Formula & Symmetry & Functional & Volume [Å³/atom] \\
\hline
HfPtGe2 & P4/nmm & DFT-HSE06 & 17.0 \\